DFT results

HSE06 gives cubic FeGaIrPd (#216) a formation enthalpy of -0.51 eV/atom.

HSE06 gives cubic CoGeHfLi (#216) (remark: without LO-TO splitting) a highest phonon wavenumber at q = 0 (without LO–TO splitting) of 469 cm-1.

MACE-MPA-0 (machine-learned potential) gives tetragonal As<sub>4</sub>BeSi<sub>2</sub>Zn (#121) a G<sub>VRH</sub> of 37.09 GPa, an E<sub>VRH</sub> of 95.75 GPa, a C<sub>11</sub> of 108.5 GPa, a C<sub>12</sub> of 58.85 GPa, a C<sub>13</sub> of 60.06 GPa and a C<sub>33</sub> of 111.0 GPa.

HSE06 gives Hf3Sn (P63/mmc) (remark: doubtful: the cell is unstable against strain in DFT) a C<sub>11</sub> of 123.1 GPa, a C<sub>12</sub> of 170.4 GPa, a C<sub>13</sub> of 67.15 GPa, a C<sub>33</sub> of 222.5 GPa and a C<sub>44</sub> of 46.60 GPa.

HSE06 predicts that orthorhombic CGeSn (#46) has a V/N of 18.0 Å³/atom.

r2SCAN predicts that rhombohedral Cd<sub>3</sub>Se<sub>2</sub>Te<sub>3</sub>Zn<sub>2</sub> (#160) has a unit-cell parameter a of 4.389 angstrom, a c-axis length of 53.87 angstrom, a theoretical density of 5.592 g/cc, a mean nearest-neighbour distance of 2.630 angstrom, a minimum first-shell distance around Zn of 2.452 angstrom and a maximum distance from Zn to its first-shell neighbors of 2.672 angstrom.

PBEsol gives monoclinic Al<sub>2</sub>Cd<sub>5</sub> (#15) (fixed Ag<sub>5</sub>Al<sub>2</sub> cell) a calculated energy gap of 0.00 eV.

PBEsol predicts that Sr2Ta2O7 (C2/m) (remark: without LO-TO splitting) has a highest phonon wavenumber at q = 0 (without LO–TO splitting) of 877 cm-1.

r2SCAN+rVV10 gives C7H5NO5 (P-1) (+1.6% biaxial strain in the (100) plane, other dimensions held) (remark: doubtful) an average electron effective mass of 3.64 m0.

LAK gives MgHfBi (P4/nmm) a density of electronic states g(E) within roughly 0.2 eV on either side of the Fermi level of 0.342 states/eV per atom.

PBEsol gives monoclinic C<sub>4</sub>H<sub>3</sub>OsO<sub>4</sub>P (#9) (remark: doubtful: it includes the strain energy of another functional's geometry) a formation enthalpy of -0.44 eV/atom.

PBEsol gives monoclinic Cd<sub>2</sub>MgO<sub>5</sub>Sn<sub>2</sub> (#8) an average electron effective mass of 0.58 m0.